Calculated properties

## Cu2TiS4 in Imma, orthorhombic, (011) face, top layer a half-occupied layer of Cu, then Cu and S
r2SCAN results
mean in-plane tensile surface stress: -0.4 N/m

## Rh2AuSn4 in R-3m, rhombohedral, (0001) face, top layer Sn, then Rh
r2SCAN results
mean in-plane tensile surface stress: 1.1 N/m

## PtAuIn2 in P-3m1, trigonal, (0001) face, top layer a half-occupied layer of Au, then In
r2SCAN results
mean in-plane tensile surface stress: 0.0 N/m

## Fe7Co in Immm, (011) surface, ending in half a plane of Fe over Fe, Fe, Fe and Co
r2SCAN results
mean in-plane tensile surface stress: 2.1 N/m

## La3Sn in Pm-3m, (111) surface, ending in La3Sn over La3Sn
r2SCAN results
mean in-plane tensile surface stress: 0.8 N/m

## TaVW in Imma, orthorhombic, (001) face, top layer a half-occupied layer of V, then Ta
r2SCAN results
mean in-plane tensile surface stress: 3.7 N/m

## cubic perovskite SrTiO3, (100) face, top layer a half-occupied layer of TiO2, then SrO
r2SCAN results
mean in-plane tensile surface stress: 1.8 N/m

## Cu2SiSe3 in Cmc21, orthorhombic, (100) face, top layer CuSe, then SiSe
r2SCAN results
mean in-plane tensile surface stress: -0.1 N/m